Calculated properties

tetragonal RbZn<sub>4</sub>As<sub>3</sub> [No. 123] (carriers: holes, per-atom: 0.1) was studied in DFT-PBEsol, where its superconducting critical temperature T<sub>c</sub> at a hole concentration of 0.1 per atom equals 0.0 K, its anisotropic T<sub>c</sub> at a doping of 0.1 holes per atom equals 0.0 K, its λ<sub>ep</sub> (hole-doped, 0.1 h⁺/atom) equals 0.29 and its Allen–Dynes logarithmic average frequency (0.1 holes/atom) equals 9.5 meV.